Formula, Space group, System, Method, Theoretical band gap [eV]
(010) monoclinic SrZn2F6 surface, C2/m, 8.0 Å thin film, r2SCAN+SOC, 5.19